{"formula": "O dangling bond (backed by one Al) with added H near the interface of amorphous Al2O3 on monolayer MoS2", "case": "0.3 angstroms inside the Al2O3 (amorphous) from interface 2", "xc": "r²SCAN+rVV10", "remark": "one site in one model; this method missed its lab check", "O–H separation at charge state 0 [Å]": 0.958, "harmonic O–H stretching wavenumber in charge state 0 [1/cm]": 3869, "anharmonic O-H stretch vibration wavenumber, q = 0 [1/cm]": 3700, "harmonic O-D stretching-mode wavenumber in the 0 charge state [1/cm]": 2816, "anharmonic fundamental O–²H stretch wavenumber, charge state 0 [1/cm]": 2726}
{"formula": "Ga vacancy with 3 added H near the amorphous Al2O3/amorphous InGaZnO4 interface", "case": "2.2 angstroms inside the InGaZnO4 (amorphous) from interface 1", "xc": "r2SCAN meta-GGA", "remark": "one site in one model; the passivant doesn't stay bonded at the defect; the defect moves or rebonds away from this site; its depth differs with its charge; this method missed its lab check", "O–H separation at charge state 0 [Å]": 0.971, "harmonic O–H stretching wavenumber in charge state 0 [1/cm]": 3651, "anharmonic O-H stretch vibration wavenumber, q = 0 [1/cm]": 3465, "harmonic O-D stretching-mode wavenumber in the 0 charge state [1/cm]": 2658, "anharmonic fundamental O–²H stretch wavenumber, charge state 0 [1/cm]": 2558}